Calculated properties

L10 GaTi, same cell size and shape as TiAl | PBE | computed band gap: 0.00 eV
zincblende AsGa (space group F-43m), under biaxial strain of -3% in the (111) plane | PW91 | computed band gap: 0.44 eV [measured: unstrained AsGa (F-43m): band gap = 1.4 eV (300 K)]